## a free-standing (101) film of 5 cation layers cut from tetragonal (P42/nmc) HfO2, indexed on a 3.6 × 3.6 × 5.2 Å cell, with 4 HF taken up on each face per 45 Å² cell
one-shot HSE06 on r2SCAN+rVV10 orbitals and geometries results
remark: not checked against measurements
relative energy of the parent bulk polymorph, referenced to bulk monoclinic P21/c: 155.5 meV per cation

## gas-phase ion-pair formation e⁻ + BCl2(dmae) → BCl2⁻ + dmae⁺ (rearranged) + e⁻, dmae: 2-dimethylaminoethoxo
PBE0-D3(BJ)//ωB97X-D3(BJ) results
remark: not checked against measurements
thermochemical threshold at 0 K: 9.94 eV